We ran LDA on cinnabar (HgS) (space group P3_221, no. 154) (+1.5% [0001] uniaxial strain, lateral dimensions fixed) and found that its computed smallest direct gap is 1.335 eV. As measured, unstrained HgS (cinnabar (alpha), P3121) has a band gap of 2.1 eV (direct).
We ran mTASK on BaSrCa2O2Te2 (space group P3m1, no. 156) ((0001) in-plane biaxial strain of +2.4%) and found that its computed smallest direct gap is 5.057 eV.